Within r2SCAN meta-GGA, vacancy-mediated Rh diffusion in hexagonal vanadium mononitride (VN) (P6̄m2) (substituting for V, as a complex with a vacant V site) is found to have a Bader charge on Rh at the saddle point of 0.77 e, a transition-state rhodium magnetic moment of 0.53 Bohr magnetons, a relaxation volume ΔV_rel at the transition state of 4.6 Å3, a shortest Rh–N separation in the transition-state geometry of 1.86 Å and a shortest Rh–V separation in the transition-state geometry of 2.34 Å.

Within r2SCAN meta-GGA, an extra Rh atom in amorphous SiO2 of ordinary density, built by bond switching (charge +3, mean over cells' lowest sites) (remark: the glass is a bond-switching model) is found to have an atoms-in-molecules (AIM) charge on Rh of 1.42 e and a total magnetization of 1 Bohr magnetons.

Interstitial Rh (Rhᵢ) in hexagonal tantalum disilicide (TaSi₂) (P6₂22) was studied in r2SCAN meta-GGA, where its partial charge on rhodium from Bader analysis equals -2.57 e, its atomic magnetic moment of rhodium equals 0 Bohr magnetons, its defect relaxation volume equals 21.2 Å3, its minimum Rh-Si distance equals 2.19 Å and its minimum Rh-Ta distance equals 2.74 Å.

Within r2SCAN meta-GGA, vacancy-mediated Rh diffusion in cubic ruthenium monosilicide (RuSi) (Pm3̄m) (on the Ru sublattice, in a pair with one Ru vacancy) is found to have a Bader charge on Rh at the saddle point of -0.85 e, a transition-state rhodium magnetic moment of 0 Bohr magnetons, a relaxation volume ΔV_rel at the transition state of 3.5 Å3, a shortest Rh–Si separation in the transition-state geometry of 2.50 Å and a shortest Rh–Ru separation in the transition-state geometry of 2.86 Å.

Rhᵢ diffusion in cubic niobium metal (Nb) (Im3̄m) was studied in r2SCAN meta-GGA, where its Q_Bader(Rh), lowest-energy state equals -1.51 e, its local magnetic moment on Rh in the most stable configuration equals 0 Bohr magnetons, its ground-state relaxation volume equals 23.1 Å3 and its d_min(Rh-Nb) in the lowest-energy configuration equals 2.32 Å.

an extra Rh atom in amorphous La2Si2O7 (charge +1, mean over cells' lowest sites) was studied in r2SCAN meta-GGA (remark: a learned potential made the glass), where its atoms-in-molecules (AIM) charge on Rh equals 0.51 e and its total magnetization equals 0.0 Bohr magnetons.

an extra Rh atom in amorphous MgSiO3 (charge +1, mean over cells' lowest sites) was studied in r2SCAN meta-GGA (remark: a learned potential made the glass), where its atoms-in-molecules (AIM) charge on Rh equals 0.51 e and its total magnetization equals 1 Bohr magnetons.